Computed values

NiWO4 (space group P2/c), (001) surface, 5.0 Å film / GGA-PBE / mean distance to the nearest neighbour: 1.808 Å / distance between the film's outermost nuclei: 4.267 Å / shortest distance between two atoms: 1.787 Å